DFT results

Calculations on Ag₃ScAsPO₈ [Cm] with SevenNet-l3i5 (machine-learned potential) (remark: doubtful: the cell and its end members may not have kept one structure) yield an energy of mixing from ScAg3As2O8 and ScAg3P2O8 in the C2/m structure of 1.271 meV/atom.